## Se₃SrZr (Pnma)
DFT-r2SCAN results
net magnetic moment μ: 0.00 μ_B/atom

## Al₂Te₆Zn₃ (R3)
r2SCAN+rVV10 results
average volume per atom: 29.8 Å3/atom